Simulation summary

* monoclinic HfO2 (P21/c), O_i-H_i complex, overall spin moment 1 μB when the defect charge is -2, 0 μB when it is -3, metastable arrangement when it is -2: HSE06 (remark: one charge is never the lowest (negative U); the pair isn't bound at some charges; the host also self-traps holes; such barriers missed their lab check, and real ones can be far lower) Marcus barrier for hole capture in charge state -3 0.15 eV